| Crystal | Symmetry | System | measured | Method | Remark | CBM effective mass [m_e] |
|---|---|---|---|---|---|---|
| NaCa₂LaTi₄O₁₂ | P4̄2m | - | - | rev-vdW-DF2 | - | 0.67 |
| cubic barium dichloride | - | uniaxially strained by +1% along [001] | - | DFT-LDA | doubtful | 0.85 |
| La₂ScAlO₆ | I4/m | lattice parameters set to Lu₂ScAlO₆ values | - | DFT (PBEsol) | - | 0.61 |
| ordered MoSe₀.₇₅S₁.₂₅ | Cm | biaxial ε∥ = -2.4%, (100) plane | - | PBE+D3(BJ) | doubtful | 0.47 |
| titanium(IV) oxide (anatase) | - | - | electron mass 1 m_e (anatase, smallest effective mass, slightly oxygen-deficient) | GFN1-xTB (tight binding) | doubtful | 1.04 |
| orthorhombic zinc silicon nitride | - | at a pressure of 10 GPa | - | r2SCAN meta-GGA | - | 0.36 |
| ordered Sc₀.₈Ga₀.₂N | R3m | - | - | DFT (PBEsol) | doubtful | 0.31 |
| Rb₂Ni₃S₄ | Fmmm | -2.25% [010] uniaxial strain, lateral dimensions fixed | - | DFT (PBEsol) | - | 1.04 |